| formula | case | functional | remark | mean number of adsorbate–substrate bonds [per molecule] | mean bond length between adsorbate N and surface Pd [Å] |
|---|---|---|---|---|---|
| pristine (111) facet of Pd | ordered monolayer of the amine C6H7N (R-NH2 → RNH2*, R = phenyl), surface density 3.81 molecules per nm², 2 in each cell | rev-vdW-DF2 | r2SCAN+rVV10's magnetism here may be an artefact | 1 | 2.21 |